DFT results

Sn3Si5 (space group P3m1), on the lattice of Ge3Si5 by DFT (PBE) => average DOS within approximately ±0.2 eV of the Fermi level 0.114 states/eV per atom
NiAs-type CrTe (space group P63/mmc), -2% biaxial strain in the (0001) plane by BLYP => average DOS within approximately ±0.2 eV of the Fermi level 0.482 states/eV per atom, average band velocity magnitude at EF 3.473 10⁵ m/s, spin polarization near the Fermi level 73.17 %, largest local magnetic moment (spin contribution) 3.805 μB, strain energy 5.799 meV atom⁻¹, average in-plane stress (tensile positive) -1.857 GPa [measured: unstrained CrTe (NiAs type, P63/mmc): ordered moment 2.45 μB (for Cr)]
PtMoSe3Te (space group P3m1) by r2SCAN+rVV10 => average DOS within approximately ±0.2 eV of the Fermi level 0.529 states/eV per atom
TaSbS5 (space group I4mm, #107) by DFT (PBEsol) => average DOS within approximately ±0.2 eV of the Fermi level 0.418 states/eV per atom